amorphous InGaZnO4 (cooled at 3 K/ps), Zn atom (bonded to 4 O; 3.44 Å from the defect) at an O vacancy holding two H (charge 0; as two H on metals; the missing O was bonded to 2 In and 1 Zn; nearest metals In at 2.0 Å, In at 2.1 Å, Zn at 2.2 Å, Ga at 2.9 Å and Zn at 3.3 Å)
functional: HSE06 on r2SCAN geometries
remark: such values missed their lab check; a learned potential made the glass
quadrupole coupling C_Q of ⁶⁷Zn: 36.7 MHz